Calculated properties

[r2SCAN] Cu2HgSiTeS3 [Cm]: maximum thickness-shear-mode (TSM) coupling coefficient k² = 9.6 %, maximum e_31,f = 0.87 C/m², maximum harvesting FOM (e_31,f)²/(ε_0ε_r) = 5.1 GPa